Calculated properties

SiO2 on 4H-SiC(1-100), O atom (bonded to 2 Si at 1.65 Å with an angle of 116°; 3.9 Å from the defect's centre; 4.2 Å into the amorphous SiO2 from the interface) at a Si dangling bond (backed by three C) with added F (charge 0; 0.5 Å into the amorphous SiO2 from the interface) in a stack / PBEsol ΔSCF on HSE06 geometries (remark: atoms' shifts narrowly missed their lab check; one small model of the interface) / O 1s binding energy shift relative to the average inside the defect-free amorphous SiO2 -0.23 eV / initial-state O 1s CLS vs. the mean line of the defect-free a-SiO2 interior -0.23 eV / screening contribution to the O 1s binding-energy shift with respect to the average inside the a-SiO2 without the defect 0.00 eV
amorphous TiO2 surface bearing 4.1 OH groups per nm², reaction C4H10O3P* + H2O → BuPO3H2 + OH* at a full inhibitor layer of butylphosphonic acid (bound by BuPO3H2 + OH* → PC4H10O3* + H2O; 3.4 per nm²), 1.46 nm² periodic slab, gas held at 10 Pa / transition-state theory on HSE06-D3(BJ)//r2SCAN+rVV10 (remark: r2SCAN+rVV10 missed its lab check on layers' densities and losses; an unconfirmed saddle; one patch of a glass that a learned potential made; the products lie above the transition state; the saddle covers only an earlier part of the step; the saddle covers only part of the step; the top comes before the co-reactant splits; with estimated vibrations) / Arrhenius activation energy Ea with the adsorbed state as initial state, T = 250 °C 0.81 eV / log10 of the forward rate constant from the adsorbed state (s⁻¹) at 250 °C 6.9 / lg of the reactive collision probability at the surface at 250 °C -15.1
corundum (Al2O3), interstitial H paired with Al-site Zr (H_i–Zr_Al), charge -2, C3 symmetry, local vibrational mode: the 2nd highest of 2, a bend or wag of H across its bonds to Al and Zr, 2-fold degenerate / DFT-r2SCAN / harmonic vibrational frequency 1151 cm-1
clean Pt(111), one impact of a neutral 14.3 eV Xe atom, polar angle of incidence 45°, impact parameters of 1.53 Å and 1.54 Å with respect to two first-layer Pt atoms, surface temperature 0 K, depth counted downward from the top host atom / r2SCAN molecular dynamics (remark: one trajectory, not a mean) / instantaneous slab kinetic energy (t = 317.2 fs) 2.41 eV
the Σ9 (111)/(-1-15)[1-10] asymmetric tilt grain boundary in diamond-cubic Si / DFT-r2SCAN (remark: not checked against measurements) / grain boundary formation energy 0.729 J/m2 / excess volume per unit area 0.13 Å
saturated AlN(10-10) with one Al–NH2 bond per topmost Al and one N–H bond per topmost N, band of the antisymmetric Hf-N stretch of N bonded to two C and Hf (mixed with the rock of CH3 bonded to N; one mode per cell) at the reacting site after the step N-H* + Hf(NMe2)4 → N-Hf(NMe2)3* + HNMe2, 0.9 nm² surface cell / DFT-PBEsol (remark: not checked against measurements; the product may have lower forms; less sure, as it couples to atoms that were held) / IR intensity per cell with the field normal to the surface 3.1 km/mol
zinc-blende ZnSe [F-43m], Ni on Zn's site, net spin 2 μB at charge 0 and 1 μB at charge -1 / HISS (remark: such values missed their lab check) / PL FWHM (0 K, electron capture, initial charge 0) 0.16 eV / full width at half maximum of the emission band at 0 K for hole capture at charge -1 0.16 eV
Al3Ta [I4/mmm, no. 139], Al antisite on the Ta site (AlTa), TiAl3 prototype, Pearson symbol tI8 / RPBE + dilute-defect thermodynamics (remark: not checked against measurements) / low-temperature effective formation energy at exact stoichiometry 2.12 eV
amorphous InGaZnO4, O atom (bonded to 1 In, 1 Ga and 2 Zn; 2.85 Å from the defect) at an O vacancy (charge 0; the missing O was bonded to 2 Ga and 1 Zn; nearest metals Ga at 1.4 Å, Ga at 1.5 Å, Zn at 2.8 Å, In at 2.9 Å and In at 3.4 Å) / DFT-r2SCAN (remark: such values missed their lab check; a learned potential made the glass; includes a lasting rearrangement of the glass) / nuclear quadrupole coupling constant C_Q of ¹⁷O -2.54 MHz / EFG asymmetry parameter η 0.40
W at a Σ = 7 (0001) twist boundary in hcp Ru, solute replacing Ru at 3.2 Å from the GB plane, coverage of 1 atom per 1.33 nm² / DFT-r2SCAN (remark: this method missed its lab check) / solute segregation energy, referenced to a substitutional site in bulk Ru (negative values favour segregation) -0.04 eV
anatase cell of 16 TiO2 units with 1 Al and 1 P occupying Ti positions, lowest-energy configuration found, zero stress, space group P1 / DD-PBE0 on r2SCAN+rVV10 geometries (remark: not checked against measurements) / calculated bandgap energy 3.60 eV
the reaction CH3C(CH3)CH3* → CH3C(CH2)CH3* + H* on N-terminated ε-TaN(10-11) / optB88-vdW//rev-vdW-DF2 (remark: the same calculation in rev-vdW-DF2 missed its lab check) / forward activation barrier from the adsorbed reactant 0.12 eV
monoclinic HfO2 (P21/c) alloyed with La and Nb at 12.5% and 12.5% of the metal sites, respectively, zero stress, one Hf24La4Nb4O64 special quasirandom structure (SQS) / DFT (LDA) (remark: not checked against measurements) / shortest lattice parameter of the pseudocubic cell 5.104 Å / middle pseudocubic lattice parameter 5.214 Å / longest pseudocubic lattice parameter 5.233 Å
single Pt adatom on a freestanding 1T-HfS2 monolayer / r2SCAN+rVV10 + SOC (remark: such values missed their lab check) / transition level ε(+2/+1) measured from the VBM -0.35 eV / transition level ε(+2/+1) measured down from the CBM 1.91 eV / charge-state transition energy E(+2/+1) on the absolute vacuum scale -6.99 eV / transition level ε(+1/0) measured from the VBM 0.05 eV / transition level ε(+1/0) measured down from the CBM 1.51 eV / charge-state transition energy E(+1/0) on the absolute vacuum scale -6.59 eV
180° domain wall on (010) in polar orthorhombic (Pca21) Hf0.5Zr0.5O2, with the tetragonal pattern kept and the polar layers in register, cations ordered in planes that alternate along b / r2SCAN+rVV10 (remark: not checked against measurements) / calculated bandgap energy (of a single domain, on the supercell's k-mesh) 4.56 eV / calculated bandgap energy (with the walls, on the supercell's k-mesh) 4.44 eV / ΔEv (relative to single domain) 0.13 eV / conduction band edge relative to a single domain's 0.01 eV
bare Mo(110), reaction NH3 → NH2* + H*, 1.12 nm² cell, gas at 10 Pa / transition-state theory on optB88-vdW//r2SCAN+rVV10 (remark: r2SCAN+rVV10 missed its lab check on sticking probabilities; assumes that the H is carried off) / log10 of the net turnover frequency in s⁻¹ at 150 °C, neglecting competing reactions 4.1 / log10 of the net turnover frequency in s⁻¹ at 250 °C, neglecting competing reactions 4.4 / log10 of the net turnover frequency in s⁻¹ at 350 °C, neglecting competing reactions 4.1 / log10 of the net turnover frequency in s⁻¹ at 450 °C, neglecting competing reactions 3.8
gaseous MoO2(NH2)2, name: diamidodioxomolybdenum / CCSD(T)//ωB97X-D3(BJ) (remark: not checked against measurements) / IP_vert 9.69 eV / IP_ad 9.50 eV / adiabatic electron affinity (AEA) 1.05 eV / VDE (anion) 2.07 eV
AB-type thermal ALD of Cu on Cu(111) (A = [CuCl]3, B = N2H4), doses: 10 Pa for 2 s then 100 Pa for 10 s, with 5 s purges / a mean-field microkinetic model on optB88-vdW//rev-vdW-DF2 (worse than guessing on published processes) (remark: this model missed its lab check; growth may be false or begin too cold, as the functionals may put it too far downhill) / lowest deposition temperature within the ALD window, scanned from 50 to 400 °C 225 °C / maximum ALD window temperature in a 50–400 °C scan 400 °C
the Σ57 (558)[1-10] symmetric tilt grain boundary in bcc Nb / r2SCAN + Landauer transport (remark: this method missed its lab check; may not be converged) / resistance-area product 0.504 fΩ m² / mean electron reflection probability 48.6 % / conductance per area from the Landauer formula 0.9644 ×10¹⁵ S/m²
the reaction AlH2(Me-amd)* → AlH2* + Me-amd* on Ir(111), Me-amd: N,N'-dimethylacetamidinate / RPBE//rev-vdW-DF2 (remark: this method puts whole depositions too far uphill; a bond is so stretched that an adsorbate may be little more than its pieces) / ΔrE for separately adsorbed species 1.16 eV
V_N defect in the interface region of Si3N4 on Si(111), depth 1.2 Å from interface 2 into amorphous Si3N4, site bonded to 3 Si, EF at VBM(Si), relative to gas-phase N2 molecules / HISS (remark: one site in one model; not checked against measurements) / E_f (q = +1) 3.99 eV / E_f (q = 0) 4.73 eV / E_f (q = -1) 6.03 eV
amorphous SiO2 slab bearing 4.1 OH per square nanometer of surface, cell's unreacted O-H bonds (2, held in place) around the step O-H* + SiMe3(NMe2) → O-SiMe2(NMe2)* + CH4, 1.5 nm² surface cell / PBEsol Born charges (remark: not checked against measurements; one small patch, and a learned potential made the glass; rough, from few k-points) / total IR intensity of their stretching modes before the reaction step (electric field normal to the surface) 23 km/mol
shorted FeCAP made of (001)-oriented Pca21 Hf0.5Zr0.5O2 and Ir(110) electrodes, 8 cation planes thick, ordered alloy, fcc Ir strained to fit the film, abrupt single-domain model, polarization counted from cubic fluorite, polarized from bottom to top, with one O vacancy in the outermost layer at the bottom interface, one per 79 Å², neutral cell / r2SCAN+rVV10 (remark: not checked against measurements) / distance from the removed atom's site to the nearest zirconium after ionic relaxation 2.27 Å / distance from the removed atom's site to the nearest oxygen after ionic relaxation 2.44 Å / distance from the removed atom's site to the nearest iridium after ionic relaxation 2.15 Å / distance from the removed atom's site to the nearest hafnium after ionic relaxation 2.28 Å
gaseous LuCl3, name: lutetium trichloride / CCSD(T)//ωB97X-D3(BJ) (remark: not checked against measurements) / IP_vert 11.71 eV / IP_ad 10.85 eV / vertical electron affinity 1.34 eV / adiabatic electron affinity (AEA) 1.58 eV / VDE (anion) 1.73 eV